First-principles data

Compound & Symmetry & System & Functional & Result \\
\hline
Mg3Sc4Se8 & C2/m & Mn_{Mg} (site 1 of 2), 1 out of 6 & DFT-r2SCAN & density of states N(E) averaged over approximately E_F ± 0.4 eV 0.323 states/eV per atom; spin polarization ratio near the Fermi energy -1.51 %; total magnetization of the cell 4.854 μB; maximum atom-resolved spin moment 4.438 μB \\
MgHg2S3 & Cmc2_1 & (100) surface plane, film thickness 6.1 Å & DFT-r2SCAN & E_vac − E_VBM 6.30 eV \\
La3ScO6 & Amm2 & (010) surface plane, film thickness 9.3 Å & DFT-PBEsol & surface energy 1.46 J/m^2 \\
Cu2SbTe3 & Cc & Co_{Cu} (site 1 of 2), 1 out of 12 & DFT-PBEsol & density of states N(E) averaged over approximately E_F ± 0.4 eV 0.471 states/eV per atom \\